Calculated properties

AgIn2AsSe2 (I-4m2, tetragonal) / r2SCAN+rVV10 / u_rms of Se along c at 298 K 0.125 Å / r.m.s. amplitude of thermal vibration of Se transverse to the c-axis at T = 298 K 0.148 Å
calcium ferrite-type MgAl2O4 (Pnma) / r2SCAN / r.m.s. amplitude of vibration of magnesium parallel to the a axis at 298 K 0.083 Å / √⟨u_b²⟩ of Mg at 298 K 0.073 Å / u_rms of Mg along c at 298 K 0.081 Å / r.m.s. amplitude of vibration of aluminum parallel to the a axis at 298 K 0.059 Å / √⟨u_b²⟩ of Al at 298 K 0.053 Å / u_rms of Al along c at 298 K 0.053 Å
BaCuScSe3 (Cmcm, orthorhombic) / r2SCAN / r.m.s. amplitude of vibration of scandium parallel to the a axis at 298 K 0.095 Å / √⟨u_b²⟩ of Sc at 298 K 0.100 Å / u_rms of Sc along c at 298 K 0.092 Å / r.m.s. amplitude of vibration of selenium parallel to the a axis at 298 K 0.091 Å / √⟨u_b²⟩ of Se at 298 K 0.094 Å / u_rms of Se along c at 298 K 0.090 Å
MnInHfS3 (Cmcm) / r2SCAN / r.m.s. amplitude of vibration of hafnium parallel to the a axis at 298 K 0.080 Å / √⟨u_b²⟩ of Hf at 298 K 0.104 Å / u_rms of Hf along c at 298 K 0.086 Å / r.m.s. amplitude of vibration of sulfur parallel to the a axis at 298 K 0.094 Å / √⟨u_b²⟩ of S at 298 K 0.107 Å / u_rms of S along c at 298 K 0.084 Å